Simulation summary

Compound & Symmetry & Functional & Remark & Result \\
\hline
Cd3HgTe4 & P-43m & PBE & - & highest zone-centre vibration of the computed cell 135.8 cm⁻¹; energy of mixing from HgTe and CdTe in the F-43m structure 3.420 meV/atom \\
BaCaZrTiO6 & F-43m & rigid-ion Morse (force field) & - & highest zone-centre vibration of the computed cell 919.1 cm⁻¹ \\
SiC3 & Fmm2 & MEAM (force field) & doubtful: it relaxed to a cell whose proportions differ from the given one's by over 8% & highest zone-centre vibration of the computed cell 1531 cm⁻¹; energy of mixing from Si and C in the I4/mmm structure 113.7 meV/atom \\
α-quartz GeO2 & - & PBE & - & highest zone-centre vibration of the computed cell 886.2 cm⁻¹ \\
SiTe2 & I-42d & PW91 & - & highest zone-centre vibration of the computed cell 363.4 cm⁻¹ \\
Mg-In-Pt-Zn compound MgIn3Pt4Zn4 & Pmm2 & PET-MAD-S 1.6 (machine-learned potential) & - & highest zone-centre vibration of the computed cell 288.6 cm⁻¹ \\
hafnium zirconium titanium oxide Hf2ZrTiO8 & P-42m & PBE & - & highest zone-centre vibration of the computed cell 716.9 cm⁻¹; energy of mixing from Zr3TiO8 and Hf3TiO8 in the P-43m structure 0.476 meV/atom \\
wurtzite CdTe & P6_3mc & PBEsol & - & highest zone-centre vibration of the computed cell 154.5 cm⁻¹ \\
ferroelectric LiNbO3 & R3c & PBE & - & highest zone-centre vibration of the computed cell 858.6 cm⁻¹ \\
Hf2TiSiO8 & I-4m2 & SevenNet-l3i5+D3(BJ) (machine-learned potential) & - & highest zone-centre vibration of the computed cell 944.5 cm⁻¹; energy of mixing from HfSiO4 and HfTiO4 in the I41/amd structure 4.046 meV/atom \\
MgSn2Pb2Se3Te2 & Cm & SevenNet-0 (machine-learned potential) & - & highest zone-centre vibration of the computed cell 206.2 cm⁻¹ \\
SnSi2Ge3 & Cmc2_1 & PBEsol & - & highest zone-centre vibration of the computed cell 399.2 cm⁻¹; energy of mixing from SiGe and SnGe in the P63mc structure 6.756 meV/atom \\
cubic BaTiO3 & Pm-3m & PBE & - & highest zone-centre vibration of the computed cell 706.7 cm⁻¹ \\
SiGeO4 & P1 & PBEsol & - & highest zone-centre vibration of the computed cell 1085 cm⁻¹; energy of mixing from SiO2 and GeO2 in the P1 structure 10.24 meV/atom \\
CsKCl2 & C2/m & LDA & - & highest zone-centre vibration of the computed cell 171.5 cm⁻¹; energy of mixing from KCl and CsCl in the Pm-3m structure 41.13 meV/atom \\
Si8Ge3C & Pm & PET-MAD-S 1.6 (machine-learned potential) & - & highest zone-centre vibration of the computed cell 668.5 cm⁻¹ \\